Calculated properties

binary-encounter-Bethe (BEB) theory on G0W0 levels//ωB97X-D3(BJ) run on gaseous iPrNH2, name: isopropylamine (remark: not checked against measurements) finished: electron energy at the peak of the ionisation cross section = 74 eV
PBEsol ΔSCF on r²SCAN+rVV10 geometries run on hydroxylated hexagonal La2O3(0001), with 10.0 OH per nm², O atom (in C4H13N2OZr; bonded to H and Zr; accepting an H bond from O) of the adsorbed product of the step O-Zr(NMe2)3* + H2O → O-Zr(NMe2)2(OH)* + HNMe2 (earlier: Zr(NMe2)4 binds at O-H and loses NMe2 as HNMe2), coverage 0.83 per nm² (remark: its lab check passed, but had no case like this; one of several forms of this termination; the surface is metastable, as it has a lower form; the product may have lower forms; a little less sure, as it converged slowly) finished: O 1s BE (vs. E_vac of the adsorbate-free surface, one-point calibration to experiment) = 534.33 eV
r²SCAN on HSE06 geometries run on monoclinic HfO2 (P21/c), S on O's site next to Sn on Hf's site, charge -1, spin 1/2, on the O site with 3 Hf at a mean 2.08 Å, about C1 symmetry, nucleus: O with 3 Hf at 2.14 to 2.22 Å, 1 Sn at 2.20 Å and 1 O at 2.46 Å, 2.2 Å from the atom with the most spin (remark: this charge is never the stable one) finished: ¹⁷O quadrupole coupling constant = -1.12 MHz, atomic spin population (Voronoi partitioning) = 0.095 electrons
HSE06 on r²SCAN+rVV10 geometries run on antipolar orthorhombic (Pbca) Hf0.5Zr0.5O2 with Si on 6.25% of the cation sites and Ce on 6.25% of the cation sites, stress-free, one quasi-random Hf14Zr14Si2Ce2O64 cell (remark: not checked against measurements) finished: HOMO offset relative to the polar orthorhombic Pca2_1 phase, with levels aligned at the anions = 0.22 eV, conduction-band offset relative to the polar Pca21 phase (anion-aligned) = -0.08 eV
LDA on r²SCAN+rVV10 geometries run on freestanding ZrO2 membrane with (001) faces and 6 cation layers, derived from the polar oIII polymorph (Pca2_1), polar axis c, 1×2 cell, with 2 × (OH⁻ added on the positive face and H⁺ added on the negative face), doped with 1 Be for Zr and 1 O vacancy per 53 Å² cell, dopants in the outermost cation layer at the polarization's negative face (remark: not checked against measurements; sensitive to the arrangement of H) finished: Δ[E_vac(+P face) − E_vac(−P face)] on doping = -0.30 eV
DD-PBE0 on HSE06 geometries run on beta-Ga2O3 (C2/m, No. 12), substitutional Fe on the Ga site, charge -1, spin 2, on the Ga site with 6 O at a mean 2.00 Å, about Cs symmetry, nucleus: Fe with 6 O at 2.01 to 2.22 Å, part of the defect and with the most spin finished: atomic spin population (Voronoi partitioning) = 3.705 electrons
G0W0@ωB97X-D3(BJ)//ωB97X-D3(BJ) run on gaseous La(iPr-fmd), name: (N,N'-diisopropylformamidinato)lanthanum (remark: not checked against measurements; a ground state's spin is unsure) finished: binding energy of the occupied level numbered 19 from the HOMO, degenerate sets counted once = 23.7 eV, binding energy of the occupied level numbered 20 from the HOMO, degenerate sets counted once = 24.8 eV, binding energy of the occupied level numbered 21 from the HOMO, degenerate sets counted once = 25.5 eV, binding energy of the occupied level numbered 22 from the HOMO, degenerate sets counted once = 25.6 eV, binding energy of the occupied level numbered 23 from the HOMO, degenerate sets counted once = 27.2 eV, binding energy of the occupied level numbered 24 from the HOMO, degenerate sets counted once = 29.4 eV
r2SCAN meta-GGA run on zinc blende GaAs (F-43m, No. 216), C at an interstitial site, charge 0, Cs but nearly C2v symmetry, local vibrational mode: the highest of 2, mainly a stretch of As-C (remark: the ground state's spin is unsure) finished: fraction of the mode's kinetic energy localized on the defect's C atom = 0.89, fraction of the mode's kinetic energy on one As atom 1.84 Å from the defect C atom = 0.10, angle between ⟨100⟩ and the displacement of the defect C atom = 10 °
HSE06 ΔSCF run on amorphous InGaZnO4 with an amorphous SiO2 overlayer, O atom (bonded to 1 Si at 1.63 Å and 2 In at 2.10 to 2.47 Å; 2.9 Å from the defect's centre; 1.5 Å into the amorphous InGaZnO4 from the interface) at an O vacancy with added N (charge 0; spin moment 1 μB; 1.3 Å into the amorphous InGaZnO4 from the interface) in a stack (remark: atoms' shifts narrowly missed their lab check; one small model of the interface; the mean of any spin-split line) finished: O 1s XPS peak shift toward higher binding energy from the average position inside the amorphous InGaZnO4 before the defect is introduced = -0.40 eV
ωB97M-V/SMD//B3LYP-D4 run on first transition state in the aqueous cleavage of the Si-Si bond of SiHF2-SiH3 (a cluster model of silicon) by acid hydrolysis with H3O⁺, 3 further explicit waters, etchant at 1 mol/L, associative path; at this point: Si-O forms and H transfer finished: WBI of the Si–Si bond to the leaving group = 0.93, intrinsic atomic orbital partial charge on the central silicon atom = 1.31 e, IAO partial charge of the leaving silicon atom = 0.31 e, Wiberg bond index (WBI) for the incipient Si–O bond = 0.37
rev-vdW-DF2 run on clean rutile SnO2(110) slab, ordered monolayer of the carboxylic acid C7HF5O2 (R-COOH → RCOO* + H*, R = pentafluorophenyl, H* on a surface anion), 1.86 molecules per nm², 2 per cell (remark: sensitive to the slab's thickness) finished: mean number of surface anchoring bonds = 2 per molecule, average adsorbate–substrate bond length d(O–Sn) = 2.19 angstrom
BEEF-vdW on rev-vdW-DF2 geometries run on bare AlN(10-10), ordered monolayer of the phosphonic acid C12H24F3O3P (R-PO(OH)2 → RPO3H* + H*, R = 12,12,12-trifluorododecyl, H* on a surface anion), 2.59 molecules per nm², 2 per cell (remark: this kind of calculation missed its lab check; such changes were mostly too negative; protons moved, so the layer isn't quite the equation's product) finished: ΔΦ (vacuum level shift, no band bending) = 1.64 eV
r²SCAN+rVV10 run on vitreous SrTiO3, reaction Sr-O + HF → Sr-F + H-O of one molecule with one Sr-O bond, lowest found in a search over such bonds (remark: this method missed its lab check on reaction energies; a learned potential made the glass; the search is unsure in glasses with a metal; the attacked bond doesn't fully break) finished: ΔE_r with respect to the isolated gas molecule and the empty glass host (exothermic if < 0) = -2.17 eV
HSE06 ΔSCF on r²SCAN geometries run on amorphous mixed oxide of indium, gallium and zinc in the atomic proportions 3:2:1, O atom (neighbours Ga at 1.88 Å (which has 4 O), In at 2.13 Å (6 O), In at 2.26 Å (6 O)), defect-free, quenched sample 5 (remark: not checked against measurements; a learned potential made the glass) finished: O 1s core-level binding energy shift relative to the O average in the defect-free film = -0.16 eV
r²SCAN with semicore states run on amorphous indium gallium oxide with an atomic In:Ga ratio of 2:1, O atom (bonded to 4 In at 2.10 to 2.25 Å), defect-free, quenched sample 6 (remark: such values missed their lab check; a learned potential made the glass) finished: ¹⁷O QCC (C_Q) = 1.89 MHz
HSE06 hybrid DFT run on Si-I, defect pair of a Se substitutional and a N substitutional, charge 0, spin 1/2, about C3v symmetry, nucleus: N with 3 Si at 1.83 Å, part of the defect, 4.56 Å from the atom with the most spin (remark: the cell is far too small for this state; sensitive to the k-mesh) finished: a_iso(¹⁴N) = 23.1 MHz, nitrogen-14 anisotropic hyperfine parameter (A∥ − a)/2 = 0.43 MHz, ¹⁴N nuclear quadrupole coupling constant = -3.49 MHz, EFG asymmetry parameter η = 0.00, atomic spin population (Voronoi partitioning) = 0.016 electrons, s-projected spin magnetization within the atom's PAW sphere = 0.007 electrons
r²SCAN with HSE06 band edges + a hydrogenic model with r²SCAN's band mass run on InAl3P4 (P-43m, No. 215), substitutional Si on the In site, an ordered alloy, in the growth that favours it most, with chemical potentials relative to the elements of 0 eV for Si and -0.39 eV for In (remark: not checked against measurements) finished: formation energy (charge 0, Fermi level at VBM) = 1.06 eV
HSE06 (partly with r²SCAN force constants) + T-matrix and Boltzmann transport run on alpha-Al2O3 (R-3c, No. 167), substitutional H on the O site, charge -2, 1 unpaired electron, H relaxed off the site, like an interstitial beside a vacancy, no free-carrier scattering, 1e20 defects/cm³ (remark: the same calculation in r2SCAN missed its lab check on dopants that give free carriers; leaves out scattering by the defect's spin or reorientation) finished: mode-averaged phonon scattering rate at 2 THz due solely to defect-induced mass disorder = 0.021 ns⁻¹, mode-averaged phonon scattering rate at 3 THz due solely to defect-induced mass disorder = 0.098 ns⁻¹, mode-averaged phonon scattering rate at 4 THz due solely to defect-induced mass disorder = 0.29 ns⁻¹, mode-averaged phonon scattering rate at 6 THz due solely to defect-induced mass disorder = 1.2 ns⁻¹, mode-averaged phonon scattering rate at 8 THz due solely to defect-induced mass disorder = 2.4 ns⁻¹, mode-averaged phonon scattering rate at 12 THz due solely to defect-induced mass disorder = 12 ns⁻¹
LAK on r²SCAN geometries run on amorphous In-Zn oxide (In:Zn = 2:1), In atom (bonded to 4 O; to 5 O without the defect; 2.78 Å from the defect) at an O vacancy (charge +2; the missing O was bonded to 3 In and 1 Zn; nearest metals In at 2.3 Å, Zn at 2.4 Å, In at 2.7 Å, In at 2.8 Å and In at 3.0 Å) (remark: such values missed their lab check, which had only other elements; a learned potential made the glass; includes a lasting rearrangement of the glass) finished: ¹¹⁵In quadrupolar coupling constant C_Q = -262 MHz
HISS run on As vacancy in the interfacial region of pseudomorphic In0.5Ga0.5As on InP(001), 0.8 Å into the In0.5Ga0.5As from interface 1 (remark: one site in one model; one charge is only metastable; the same calculation in HSE06 missed its lab check) finished: -2/-3 CTL relative to the In0.5Ga0.5As VBM = 1.42 eV
a mean-field microkinetic model on optB88-vdW//rev-vdW-DF2 (worse than guessing on published processes) run on thermal AB-cycle ALD of MoSi2 (A = Mo(PF3)6, B = SiH3CH3) on Si-terminated tetragonal MoSi2(112), doses: 10 Pa for 2 s then 100 Pa for 10 s, with 5 s purges (remark: this model missed its lab check; saturation is unsure, as dense layers rebuild the surface; no growth of MoSi2; that may be false, as this functional puts deposition too far uphill) finished: net areal density of Mo atoms added per cycle at 100 °C = 0.00 atoms/nm², net areal density of Si atoms added per cycle at 100 °C = 0.00 atoms/nm²
rev-vdW-DF2 run on bare α-quartz SiO2(0001) with a siloxane-bridged termination, band of the antisymmetric Si-O stretch of O bonded to two Si (one mode per cell) at the reacting site after the step SiMe3(NMe2) → SiMe3* + NMe2*, 1.4 nm² cell (remark: not checked against measurements; the product may have lower forms) finished: I_IR per cell (E ⊥ surface) = 180 km/mol
RPBE//r²SCAN+rVV10 run on H adsorbed on clean Nb(110), coverage 1.1 nm⁻², reaction 1/2 H2(g) → H(surface), 0.92 nm² cell (remark: r2SCAN+rVV10 missed its lab check) finished: average reaction energy from zero to this coverage = -0.81 eV
DD-PBE0 run on interstitial O in amorphous InGaZnO4 (cooled at 270 K/ps), at a site where it rests at charge 0 as a peroxide ion, with O bonded to Zn at 2.00 Å, In at 2.09 Å, and O bonded to In at 2.12 Å, Zn at 2.27 Å, Zn at 2.32 Å (remark: a learned potential made the glass; not checked against measurements, and a related check on crystals missed; a single hole may be bound too weakly; one site in one model; includes a lasting rearrangement of the glass) finished: effective correlation energy U_eff = 0.05 eV